Within r2SCAN+rVV10, XeF2 adsorbed on silicon (100)-(2×1) with one OH and one H on every dimer, the OH groups lined up on the same side of the row (coverage 0.85 per nm², intact) (remark: not checked against measurements; at best metastable, as a reacted form is lower in r2SCAN+rVV10) is found to have an E_slab+ads − E_slab − E_ads,free of -0.46 eV.
Within r2SCAN+rVV10, Ta(NMe2)5 adsorbed on amorphous SiO2 with 4.1 OH per nm² (coverage 0.69 per nm², intact) (remark: this method missed its lab check; one small patch, and a learned potential made the glass; the surface is metastable, as it has a lower form; at best metastable, as a reacted form is lower in r2SCAN+rVV10) is found to have an E_slab+ads − E_slab − E_ads,free of -1.18 eV.
Within RPA+rSE@PBEsol//r2SCAN+rVV10, bare m-HfO2(-111) with adsorbed H2O (coverage 0.76 per nm², intact) (remark: not checked against measurements; at best metastable, as a reacted form is lower in r2SCAN+rVV10) is found to have an E_slab+ads − E_slab − E_ads,free of -1.38 eV.
O2 adsorbed on Ir(211) was studied in rev-vdW-DF2 (remark: this method missed its lab check), where its chemisorption or physisorption energy (negative if bound) equals -2.56 eV and its formation energy relative to H2O(g) and H2(g) equals 2.29 eV.
EtOH adsorbed on amorphous Al2O3 with 7.2 F per nm² (coverage 0.90 per nm², intact) was studied in ωB97M-V//r2SCAN+rVV10 (remark: not checked against measurements; one small patch, and a learned potential made the glass; the surface is metastable, as it has a lower form), where its E_slab+ads − E_slab − E_ads,free equals -1.70 eV.
C6H6 adsorbed on Mo(111) was studied in optB88-vdW//rev-vdW-DF2 (remark: the same calculation in rev-vdW-DF2 missed its lab check), where its chemisorption or physisorption energy (negative if bound) equals -1.79 eV and its formation energy relative to CH4(g) and H2(g) equals 4.49 eV.
Within r2SCAN+rVV10, atomic H adsorbed on bare Ge(111), with adatoms and rest atoms (2×2) (coverage 0.60 per nm²) (remark: this method missed its lab check; the gap nearly closes, so it's sensitive to the cell and method) is found to have an E_slab+ads − E_slab − E_ads,free of -2.70 eV and an adsorption energy per half H2 molecule consumed, free H2 as reference of -0.37 eV.
EtNH2 adsorbed on bare Cu(111) (coverage 1.14 per nm², intact) was studied in rev-vdW-DF2 (remark: the same calculation in r2SCAN+rVV10 missed its lab check), where its E_slab+ads − E_slab − E_ads,free equals -0.87 eV.